DFT results

silicon (100) surface (2×1) whose dimers each carry one hydrogen atom and one OH group, with all the groups on the same side of the row, C atom (bonded to 2 H, N and C; one of 4 alike) of intact adsorbed Hf(NEtMe)4, coverage 0.42 per nm²
functional: HSE06 ΔSCF on r²SCAN+rVV10 geometries
remark: its lab check passed, but had no case like this; the surface is metastable, as it has a lower form; at best metastable, as a reacted form is lower
C 1s BE (vs. E$_{vac}$ of the adsorbate-free surface, one-point calibration to experiment): 290.11 eV

pristine copper (111) substrate, C atom (bonded to 2 H, C and S; one of 2 alike) of intact adsorbed Et2S, coverage 1.14 per nm²
functional: RPBE ΔSCF on r²SCAN+rVV10 geometries
remark: its lab check passed, but had no case like this
BE(C 1s) relative to the Fermi edge with single-line experimental calibration: 285.40 eV

clean (001)-oriented monoclinic HfO$_{2}$ surface, C atom (bonded to 2 F and C, and to O of the surface) of intact adsorbed hexafluorobutadiene, coverage 0.95 per nm²
functional: PBEsol ΔSCF on r²SCAN+rVV10 geometries
remark: its lab check passed, but had no case like this; the surface is metastable, as it has a lower form; at best metastable, as a reacted form is lower; a bond of the surface opens; less sure, as electrons probably drifted into a level that the hole pulls down
C 1s BE (vs. E$_{vac}$ of the adsorbate-free surface, one-point calibration to experiment): 296.47 eV

amorphous SiO$_{2}$ surface at a coverage of 4.1 F atoms per nm², C atom (bonded to H and 2 N; C-N 1.31 to 1.36 Å) of intact adsorbed 1,2,4-triazole, coverage 0.69 per nm²
functional: PBEsol ΔSCF on r²SCAN+rVV10 geometries
remark: its lab check passed, but had no case like this; one small patch, and a learned potential made the glass; the surface is metastable, as it has a lower form
C 1s BE (vs. E$_{vac}$ of the adsorbate-free surface, one-point calibration to experiment): 293.13 eV

hydroxylated α-Al$_{2}$O$_{3}$(0001) surface with 5.1 terminal and 5.1 bridging OH groups per nm², C atom (in C6H8N, which has no bond to the surface; bonded to 2 C and N) of reacted aniline (turned into C6H8N (with H from the slab, with no bond to the surface)), coverage 0.73 per nm²
functional: r²SCAN ΔSCF on r²SCAN+rVV10 geometries
remark: other products may be lower
C 1s BE (vs. E$_{vac}$ of the adsorbate-free surface, one-point calibration to experiment): 292.27 eV

hydroxylated anatase TiO2(001), with 4.7 terminal OH per nm², C atom (in C8H20N2Ti; bonded to 2 H, N and C; one of 4 alike) of the adsorbed product of the step O-H* + O-Ti(NEt2)3* → (O)2Ti(NEt2)2* + HNEt2 (earlier: Ti(NEt2)4 binds at O-H and loses NEt2 as HNEt2), coverage 0.78 per nm²
functional: HSE06 ΔSCF on r²SCAN+rVV10 geometries
remark: its lab check passed, but had no case like this; the real surface's full reconstruction is left out; the product may have lower forms
C 1s BE (vs. E$_{vac}$ of the adsorbate-free surface, one-point calibration to experiment): 291.05 eV

hydroxylated β-Ga2O3(010), with 5.8 terminal OH and 5.8 bridging OH per nm², C atom (in C2F3O2; bonded to 2 O and C) of the adsorbed product of the step OH* + CF3COOH → O2CCF3* + H2O, coverage 0.73 per nm²
functional: r²SCAN ΔSCF on r²SCAN+rVV10 geometries
remark: its lab check passed, but had no case like this; the product may have lower forms; less sure, as electrons probably drifted into a level that the hole pulls down
C 1s BE (vs. E$_{vac}$ of the adsorbate-free surface, one-point calibration to experiment): 294.21 eV

β-Si$_{3}$N$_{4}$(10-10) termination carrying 4.5 NH$_{2}$ + 4.5 NH per nm², C atom (bonded to 3 H and Al; C-Al 2.01 Å; one of 2 alike) of intact adsorbed AlMe3, coverage 0.76 per nm²
functional: r²SCAN ΔSCF on r²SCAN+rVV10 geometries
remark: its lab check passed, but had no case like this
C 1s BE (vs. E$_{vac}$ of the adsorbate-free surface, one-point calibration to experiment): 287.43 eV